Simulation summary

## SiO2 on Si(001) under 1.5% biaxial compression, Si dangling bond (backed by three Si, a model of the Pb1 centre) (charge +1; 1.4 Å into the Si from the interface; nearest its centre are Si at 0.0 Å, Si at 2.3 Å and Si at 2.3 Å) in a stack
PBEsol on HSE06 geometries results
remark: atoms' shifts narrowly missed their lab check; one small model of the interface
initial-state Si 2p binding-energy shift caused by the defect (one atom 3.9 Å from the defect's centre, the higher in value of 2 sorts there): 0.30 eV

## monoclinic hafnium oxide (space group P2₁/c), complex of a Si-on-Hf substitution and an O self-interstitial, charge -1, spin 1/2, about C1 symmetry, nucleus: O with 3 Hf at 2.00 to 2.14 Å and 1 O at 2.26 Å, 3.64 Å from the atom with the most spin
r²SCAN on HSE06 geometries results
remark: this charge is never the stable one
quadrupole coupling eQVzz/h of ¹⁷O: 2.44 MHz
net spin on the atom (in its Voronoi cell): 0.041 electrons

## bixbyite yttrium oxide, oxygen divacancy, charge +1, spin 1/2, about C2 symmetry, nucleus: Y with 5 O at 2.21 to 2.29 Å, 4.15 Å from the atom with the most spin, mean of 2 alike
PBEsol on HSE06 geometries results
remark: hardly checked against measurements for such a metal; the orbital term is left out, and may be large; the isotropic part lacks core polarization
isotropic ⁸⁹Y hyperfine coupling a: -15.4 MHz
axial ⁸⁹Y hyperfine coupling b (A∥ = a + 2b): -2.74 MHz

## Cl/Si(100)-(2×1) (1 ML, one Cl per dimer atom), N atom (in C8H24N4Zr; bonded to 2 C and Zr; one of 3 alike) of reacted Zr(NMe2)4 (split into C6H18ClN3Zr (with Cl from the slab, with no bond to the surface) and C2H6N (on Si)), adsorbed at a surface density of 0.85 × 10¹⁴ per cm²
r²SCAN ΔSCF on r²SCAN+rVV10 geometries results
remark: not checked against measurements; other products may be lower
core-level N 1s binding-energy shift (relative to N bonded to 2 C and Zr in gaseous Zr(NMe2)4): 0.15 eV
initial-state part of the N 1s shift (relative to N bonded to 2 C and Zr in gaseous Zr(NMe2)4): 1.28 eV
final-state (screening) part of the N 1s shift (relative to N bonded to 2 C and Zr in gaseous Zr(NMe2)4): -1.13 eV

## CoZn13 (space group C2/m), r2SCAN structure, axes c < b < a
LAK + Boltzmann transport with a constant mean free path results
remark: the same calculation in r2SCAN missed its lab check
ordinary weak-field Hall coefficient at 295 K (negative if electron-like) (averaged over directions): 2.68 ×10⁻¹⁰ m³/C

## dissociation of adsorbed SiHN(CH₃)₂ into adsorbed N(CH₃)₂ and SiH on the Si-terminated NiSi₂(111) surface
r²SCAN+rVV10//rev-vdW-DF2 results
remark: not checked against measurements
reaction energy (each species adsorbed separately): 0.10 eV

## bare GaAs (001) slab with a c(4×4)β surface reconstruction, reaction H2O(g) → OH* + H* (dissociative adsorption) at the two atoms of one dimer (bare As and bare As), central dimer of the block, 1.28 nm² surface cell
transition-state theory on r²SCAN+rVV10 results
remark: this method missed its lab check on barriers
log10 of the rate of crossing the barrier in s⁻¹ (from the gas at 1 Torr, per free site, 400 °C): -10.3
log10 of the rate of crossing the barrier in s⁻¹ (from the gas at 1 Torr, per free site, 550 °C): -7.9
log10 of the rate of crossing the barrier in s⁻¹ (from the gas at 1 Torr, per free site, 700 °C): -6.1
log10 of the rate constant of crossing the barrier in s⁻¹ (from the adsorbed state, 400 °C): -3.5
log10 of the rate constant of crossing the barrier in s⁻¹ (from the adsorbed state, 550 °C): -0.8

## a-InGaZnO₄ (low density, 4.75 g/cc), O atom (bonded to 2 In and 1 Ga; 3.46 Å from the defect) at interstitial H (charge +1; as a hydroxyl; nearest metals In at 2.6 Å, In at 2.6 Å, In at 3.0 Å, Ga at 3.0 Å and Zn at 3.3 Å)
HSE06 on r²SCAN geometries results
remark: such values missed their lab check; a learned potential made the glass
quadrupole coupling C_Q of ¹⁷O: 6.05 MHz

## a-Al₃O₃N, one He atom, static geometry at the minimum-energy site of one simulation cell, centre 2.18 Å from the closest atom of the guest-free glass, closest contact He···Al = 2.20 Å
r²SCAN+rVV10 results
remark: a learned potential made the glass
Bader charge of He: -0.04 e
largest displacement of an atom of the glass: 0.10 Å
strain energy of the glass: 0.03 eV

## NH₃* on diamond(100)-2×1 with singly H-terminated dimer atoms, undissociated, 0.99 molecules/nm²
HSE06-D3//r²SCAN+rVV10 results
remark: not checked against measurements
adsorption energy (negative if bound): -0.14 eV

## nickel digermanide (space group Cmce), r2SCAN-optimized geometry, lattice parameters a > b > c
r²SCAN + SOC results
ballistic conductance per area (across the (111) plane): 0.662 ×10¹⁵ S/m²

## dissociation of adsorbed CNH₂ into adsorbed NH₂ and adsorbed C on the Si-terminated (112) surface of tetragonal MoSi₂
rev-vdW-DF2 results
remark: not checked against measurements; the surface itself rearranges
reaction energy (each species adsorbed separately): -0.27 eV

## gas-phase reaction SbF3 + H2O → SbF2(OH) + HF
r²SCAN-D4//PBE0-D3(BJ) results
remark: not checked against measurements; the saddle lies below the separated products; the barrier from the reactants' complex may be much higher
activation enthalpy at 298 K (one step, from separated reactants): 15.8 kJ/mol

## the reaction BO* → B* + O* on Rh(211)
harmonic transition-state theory on optB88-vdW//rev-vdW-DF2 results
remark: the same calculation in rev-vdW-DF2 missed its lab check on barriers
log10 of the forward rate constant in s⁻¹ (200 °C): -7.1
log10 of the forward rate constant in s⁻¹ (300 °C): -3.7
log10 of the forward rate constant in s⁻¹ (400 °C): -1.2
log10 of the backward rate constant in s⁻¹ (300 °C, per site at unit coverages): 4.7

## Pt₂Mo (space group Immm), r2SCAN-optimized geometry with lattice parameters a < b < c
LAK + Boltzmann transport with a constant relaxation time results
remark: the same calculation in r2SCAN missed its lab check on Hall coefficients for a constant mean free path; the lattice has imaginary phonons at 295 K in one or more functionals; so anisotropic that a polycrystal's value can lie far from the mean
ordinary weak-field Hall coefficient at 295 K (negative if electron-like) (field along a): 4.11 ×10⁻¹⁰ m³/C
ordinary weak-field Hall coefficient at 295 K (negative if electron-like) (field along b): 0.849 ×10⁻¹⁰ m³/C
ordinary weak-field Hall coefficient at 295 K (negative if electron-like) (field along c): 1.80 ×10⁻¹⁰ m³/C
ordinary weak-field Hall coefficient at 295 K (negative if electron-like) (averaged over directions): 2.25 ×10⁻¹⁰ m³/C

## Ru(C2H5)Cp(CO)2 adsorbed on Ru(0001)
rev-vdW-DF2 results
remark: this method missed its lab check on binding energies
harmonic free energy of adsorption at 10 Pa (200 °C): -1.31 eV
harmonic free energy of adsorption at 10 Pa (300 °C): -0.99 eV
harmonic free energy of adsorption at 10 Pa (400 °C): -0.68 eV

## monoclinic (P21/c) Hf0.5Zr0.5O2 with Al on 12.5% of the cation sites and F on 6.25% of the anion sites, stress-free, one quasi-random Hf14Zr14Al4O60F4 cell
LDA results
mean static permittivity (at fixed strain): 17.5
lowest principal static permittivity (at fixed strain): 14.9
middle principal static permittivity (at fixed strain): 18.1
highest principal static permittivity (at fixed strain): 19.5

## Si–O bond cleavage in Si(OSiH₃)₂(OH)-OSiH₃ (a cluster model of SiO₂) by H₃PO₄ in aqueous solution, 3 additional explicit H₂O, etchant at 1 mol L⁻¹, associative reaction path
ωB97M-V/SMD//B3LYP-D4 results
remark: this method missed its lab check
gas-phase electronic part of the Gibbs energy barrier at 25 °C: -28.7 kJ/mol
continuum solvation part of the Gibbs energy barrier at 25 °C: 21.8 kJ/mol
zero-point part of the Gibbs energy barrier at 25 °C: 14.6 kJ/mol
thermal enthalpy part of the Gibbs energy barrier at 25 °C: -5.7 kJ/mol
entropic (-TΔS) part of the Gibbs energy barrier at 25 °C: 72.6 kJ/mol

## gas-phase reaction WI5 → WI4 + I
a collision-limit estimate on CCSD(T)//PBE0-D3(BJ) results
remark: not checked against measurements
log10 of an upper bound on the high-pressure rate constant in s⁻¹ (200 °C): 2.9
log10 of an upper bound on the high-pressure rate constant in s⁻¹ (300 °C): 5.1
log10 of an upper bound on the high-pressure rate constant in s⁻¹ (400 °C): 6.7

## bare NiAl (110) substrate, C atom (bonded to N and 2 C; 3.2 Å above the adsorbate-free surface's top heavy atom) of intact adsorbed benzotriazole, adsorbed at a surface density of 1.08 × 10¹⁴ per cm²
r²SCAN on r²SCAN+rVV10 geometries results
Bader charge of C (ground state): 0.45 e
Bader charge of C (with the core hole, counting its charge): -0.82 e
adsorbate's gain of Bader electrons with the core hole (which overstates the charge transfer): 0.86

## FSG dielectric (SiOF) with [F] = 7 at.% (Si₃₆F₈O₆₈), reaction Si-O + NH3 → Si-NH2 + H-O of one molecule with one Si-O bond, at the bond site of the lowest-energy saddle point identified
rev-vdW-DF2 on r²SCAN+rVV10 geometries results
remark: barely checked against measurements; the glass is a bond-switching model; probably about 0.2 eV too low, to judge by coupled cluster on molecules; includes the molecule's move from another atom, where it may react more easily
activation barrier (from the molecule's lowest state beside the bond): 0.72 eV

## gas-phase reaction BiH3 + H2O → BiH2(OH) + H2
r²SCAN-D4//PBE0-D3(BJ) results
remark: not checked against measurements
reaction enthalpy at 298 K: 17.2 kJ/mol

## bare AlN (11-20) surface, neutral Ge atom on Al's site, 1.07 nm² supercell
HSE06-D3(BJ)//r²SCAN+rVV10 results
remark: r2SCAN+rVV10 missed its lab check; the reference has a trapped carrier, so it depends on that one's depth
segregation energy from the fifth atomic layer to the top atomic layer (negative if favourable): -2.31 eV
segregation energy from the fifth atomic layer to the second atomic layer (negative if favourable): -0.73 eV
segregation energy from the fifth atomic layer to the third atomic layer (negative if favourable): -0.51 eV
segregation energy from the fifth atomic layer to the fourth atomic layer (negative if favourable): -0.21 eV

## dinickel silicide (space group Pnma), P-on-Ni substitution, Ni 4c site with nearest-neighbor Si at 2.29 Å
r²SCAN + defect scattering theory results
remark: not checked against measurements
residual resistivity in the dilute limit (averaged over directions): 30.5 μΩ cm per at.%
residual resistivity in the dilute limit (along a): 27.6 μΩ cm per at.%
residual resistivity in the dilute limit (along b): 29.7 μΩ cm per at.%
residual resistivity in the dilute limit (along c): 34.2 μΩ cm per at.%